Calculated properties

zircon (ZrSiO4) by PBEsol, quasi-harmonic to first order => PBEsol thermal expansion coefficient of lattice parameter c at T = 300 K 4.5 ppm/K [measured: linear thermal expansion coefficient = 4.43 10⁻⁶/K (zircon, along c, 313 K)]